Simulation summary

Within PBEsol, CaZnIn (P6̄2m) is found to have a ΔEf of -0.29 eV per atom.
In₂AlAs₃ (C2) was studied in PET-OMat-S+D3(BJ) (machine-learned potential), where its ΔEf equals -0.24 eV per atom.
ZrIr₂Zn (Fm3̄m) was studied in rev-vdW-DF2 (remark: doubtful: it includes the strain energy of another functional's geometry), where its ΔEf equals -0.63 eV per atom.
Within PET-OMat-S (machine-learned potential), ordered CoAl₀.₇₅Ga₁.₂₅ (P4̄3m) is found to have a ΔEf of -0.22 eV per atom.
ZrTi₂Ir₂RhIn₃ (Amm2) was studied in r2SCAN+SOC (remark: doubtful: it includes the strain energy of another functional's geometry), where its ΔEf equals -0.64 eV per atom.
HfTa4C4 (I4/m) was studied in PET-OMAD-S (machine-learned potential), where its ΔEf equals -0.75 eV per atom.
Within HSE06, InMnF₃ (C2/m) (remark: not the ground state) is found to have a ΔEf of -2.38 eV per atom.
Within BLYP, La4YCu5 (P4/mmm) (remark: doubtful: it includes the strain energy of another functional's geometry) is found to have a ΔEf of -0.17 eV per atom.
MoPtNi₂ (I4̄m2) was studied in r2SCAN, where its ΔEf equals -0.17 eV per atom.
Within r2SCAN+SOC, Ti₃Rh₂Pt₂ (C2/m) (remark: doubtful: it includes the strain energy of another functional's geometry) is found to have a ΔEf of -0.90 eV per atom.
Within r2SCAN, ordered Ag₂Te₀.₅Se₁.₅S (Cm) is found to have a ΔEf of -0.03 eV per atom.
Bi₃AsS₆ (Cmc2₁) was studied in PBEsol, where its ΔEf equals -0.28 eV per atom.
Within SCAN, SrPd₃Ga (P4/nmm) (remark: doubtful: it includes the strain energy of another functional's geometry) is found to have a ΔEf of -0.66 eV per atom.
ordered Fe₆GaSi₀.₅Ge₀.₅ (I4/mmm) was studied in PBEsol, where its ΔEf equals -0.20 eV per atom.
Within r2SCAN+D3(BJ)-ATM+SOC, ordered Hf₀.₅Zr₀.₅Se₅ (Amm2) is found to have a ΔEf of -0.77 eV per atom.
Mg2Pb3Se3S2 (Imm2) was studied in r2SCAN, where its ΔEf equals -0.94 eV per atom.
Within PBEsol, ordered Ba₀.₃₇₅Ca₀.₁₂₅Sr₀.₅Cd (R3m) is found to have a ΔEf of -0.22 eV per atom.
La₈SbAs₄S₃ (R3̄m) was studied in r2SCAN, where its ΔEf equals -2.04 eV per atom.
Within r2SCAN+D3(BJ)-ATM+SOC, Y2Sb (I4/mmm) (remark: doubtful: it includes the strain energy of another functional's geometry) is found to have a ΔEf of -0.98 eV per atom.
TiTaMoAl (P4mm) was studied in r2SCAN, where its ΔEf equals -0.31 eV per atom.
ordered HfPt₆Al₀.₅Ga₀.₅ (I4/mmm) was studied in SevenNet-l3i5 (machine-learned potential), where its ΔEf equals -0.85 eV per atom.
A two-dimensional (2D) nanosheet of Hf₂TaSe₆ (R3̄) (1-layer slab) was studied in r2SCAN+rVV10, where its ΔEf equals -1.22 eV per atom.
Within PBEsol, ordered Zr₁.₅Ti₀.₅Ni₂InSb (C2) is found to have a ΔEf of -0.63 eV per atom.
Within PBEsol, Ag₂SnS₂Se (Cmc2₁) is found to have a ΔEf of -0.23 eV per atom.